HSE06+D3 predicts that orthorhombic SiGeCl4 [Pmn21] has an average distance d_avg from Ge to the 2 nearest atoms of 2.145 angstrom.

r2SCAN predicts that orthorhombic Si6C3Sn2Ge [Fmm2] has an average distance d_avg from Ge to the 2 nearest atoms of 2.028 angstrom.